r2SCAN run on K2CoPt2S4 [C2/m] finished: number of 3p electrons per potassium atom in filled states = 6.0, barycentre of the filled part of the K 3p band referenced to the valence band edge Ev = -14.79 eV, number of 3d electrons per cobalt atom in filled states = 7.7, barycentre of the filled part of the Co 3d band referenced to the valence band edge Ev = -1.82 eV, number of 5d electrons per platinum atom in filled states = 8.7, barycentre of the filled part of the Pt 5d band referenced to the valence band edge Ev = -3.42 eV
r²SCAN+U run on Fe14O15 [P-1] finished: number of 3d electrons per iron atom in filled states = 6.1, barycentre of the filled part of the Fe 3d band referenced to the valence band edge Ev = -3.84 eV, number of 2p electrons per oxygen atom in filled states = 5.2, barycentre of the filled part of the O 2p band referenced to the valence band edge Ev = -4.20 eV